{"compound": "In4Al3GaO12", "space_group": "R3", "method": "DFT (PBE)", "remark": "doubtful: the cell and its end members may not have kept one structure", "alloy formation enthalpy from the R32 parent compounds InAlO₃ and InGaO₃ [meV atom⁻¹]": 0.712}